Simulation summary

ScB₃C₃ (P6₃/mcm, hexagonal) by r²SCAN+rVV10 -> ρ 2.63 g/cm3, energy above the convex hull of competing phases 68 meV per atom, energy of cohesion 6.96 eV/atom, electronic density of states at the Fermi level N(E_F) 0.02 per eV per atom